Simulation summary

InGaZnO4 (amorphous, quench rate = 270 K/ps), O atom (neighbours Zn at 1.98 Å (which has 4 O), Zn at 1.99 Å (5 O), In at 2.04 Å (4 O), Zn at 2.18 Å (4 O); 3.21 Å from the defect) at an O vacancy (charge +2; the missing O was bonded to 2 In and 1 Ga; nearest metals Ga at 1.9 Å, In at 2.4 Å, In at 2.6 Å, Ga at 3.5 Å and Ga at 3.5 Å) / LAK on r2SCAN geometries (remark: such values missed their lab check; a learned potential made the glass) / ¹⁷O QCC (C_Q): -3.52 MHz / η (EFG): 0.67